First-principles data

With HSE06, we obtain for ordered CdS$_{0.2}$Te$_{0.8}$ (#82) a theoretical band gap of 1.5 eV.